Formula & Symmetry & Case & Functional & Ionization energy [eV] \\
\hline
Fe2GeO5(001) & Cmcm & 14.2 Å film & HSE12s & 8.6 \\
RaWF6 & R-3m & (11-20) surface, 11.4 Å film & r2SCAN & 3.8 \\